Computed values

crystal  space group  method  shear modulus of elasticity [GPa]  elastic modulus [GPa]
ScZrCo2Si2  Pmc21  r²SCAN  92  229
Ga2Mo6N9  P-62m, No. 189  r²SCAN  83  214
TiFeRuSi  F-43m, No. 216  r²SCAN  149  373
Mg9V2O12  C2/m, No. 12  r²SCAN  123  295